[HSEsol] Al5Ba4Te11I (I-4, tetragonal): total magnetic moment per atom = 0.00 μ_B/atom
[DFT-r2SCAN] strontium calcium iridium nitride Sr2Ca5Ir3N8 (P4mm, tetragonal): total magnetic moment per atom = 0.06 μ_B/atom
[DFT-r2SCAN] strontium vanadium rhenium oxide Sr2VReO6 (Fm-3m, cubic): total magnetic moment per atom = 0.00 μ_B/atom
[DFT-r2SCAN] Y3Hg2Ga4 (P-62m): total magnetic moment per atom = 0.00 μ_B/atom
[DFT-r2SCAN] aluminum antimonate (I4_1md, tetragonal): total magnetic moment per atom = 0.00 μ_B/atom
[DFT-PBE] praseodymium cobalt silicide Pr2Co3Si5 (Ibam, orthorhombic) (remark: 4f moments left out): total magnetic moment per atom = 0.05 μ_B/atom
[DFT-r2SCAN] lutetium tungsten oxide Lu2WO6 (P-31c, trigonal): total magnetic moment per atom = 0.00 μ_B/atom
[r²SCAN+rVV10] cesium tetrafluoroaurate (I4/mcm, tetragonal): total magnetic moment per atom = 0.00 μ_B/atom
[DFT-r2SCAN] CuNa2PO4 (Pc, monoclinic): total magnetic moment per atom = 0.00 μ_B/atom
[DFT-r2SCAN] cesium copper fluoride Cs2CuF6 (I4/mmm, tetragonal) (remark: the magnetic order is undecided): total magnetic moment per atom = 0.11 μ_B/atom
[DFT-PBE] intermetallic Y2Cu5Be12 (R3m, rhombohedral): total magnetic moment per atom = 0.00 μ_B/atom
[DFT-r2SCAN] protactinium scandium carbide PaScC2 (I4_1/amd, tetragonal): total magnetic moment per atom = 0.00 μ_B/atom
[DFT-r2SCAN] copper manganese fluoride Cu4Mn5F18 (C2, monoclinic): total magnetic moment per atom = 0.19 μ_B/atom
[DFT-PBEsol] calcium niobium oxide CaNb3O6 (Immm, orthorhombic): total magnetic moment per atom = 0.00 μ_B/atom
[DFT-r2SCAN] Li7NbO6 (P1): total magnetic moment per atom = 0.00 μ_B/atom
[DFT-r2SCAN] pseudowollastonite-type SrGeO3 (C2/c): total magnetic moment per atom = 0.00 μ_B/atom
[DFT-HSE06] perovskite potassium magnesium fluoride (Pm-3m, cubic): total magnetic moment per atom = 0.00 μ_B/atom
[DFT-PBEsol] lithium neodymium telluride Li2NdTe2 (P-3m1, trigonal) (remark: 4f moments left out): total magnetic moment per atom = 0.00 μ_B/atom
[DFT-r2SCAN] Ta2CN (P4/mmm, tetragonal): total magnetic moment per atom = 0.00 μ_B/atom
[DFT-r2SCAN] KHClF (Ima2, orthorhombic): total magnetic moment per atom = 0.00 μ_B/atom
[r²SCAN+U] sodium manganese chloride Na2Mn4Cl11 (C2/m, monoclinic) (remark: the magnetic order is undecided): total magnetic moment per atom = 1.12 μ_B/atom
[DFT-r2SCAN] ZrGeTe (P4/nmm, tetragonal): total magnetic moment per atom = 0.00 μ_B/atom
[r²SCAN+rVV10] Cd2AsCl2 (P2_1/c, monoclinic): total magnetic moment per atom = 0.00 μ_B/atom
[DFT-r2SCAN] calcium manganese ruthenium silicide CaMnRuSi2 (P4/nmm, tetragonal): total magnetic moment per atom = 0.00 μ_B/atom